the reaction MoO2(C2H5)I* → MoO2I* + C2H5* on Mo(110) was studied in harmonic transition-state theory on optB88-vdW//rev-vdW-DF2 (remark: the same calculation in rev-vdW-DF2 missed its lab check on barriers; a bond is so stretched that an adsorbate may be little more than its pieces), where its log10 of the backward rate constant in s⁻¹ (300 °C, per site at unit coverages) equals 5.3.